MnNi<sub>3</sub>TeSe<sub>3</sub> (R3m) by MACE-MPA-0 (machine-learned potential) => volume per atom 20 Å3/atom